Calculated properties

HBr on clean Ta-terminated θ-TaN(0001) (undissociated, 1.12 molecules/nm²) was studied in vdW-DF2 (remark: the surface is metastable, as it has a lower form; at best metastable, as a reacted form is lower in r2SCAN+rVV10), where its shortest bond from adsorbate Br to surface Ta equals 2.93 Å.

Within r2SCAN+rVV10, HBr/Ta(110), clean surface (undissociated, 0.81 molecules/nm²) (remark: at best metastable, as a reacted form is lower in r2SCAN+rVV10) is found to have a shortest bond from adsorbate Br to surface Ta of 2.79 Å and a largest change in Br-H bond length on adsorption of 0.029 Å.

Within rev-vdW-DF2, CH3Br adsorbed on the Si-terminated TaSi2(10-12) surface is found to have a shortest bond from adsorbate Br to surface Ta of 2.88 Å, a C-H bond length within the adsorbate of 1.09 Å and a C-Br bond length within the adsorbate of 1.99 Å.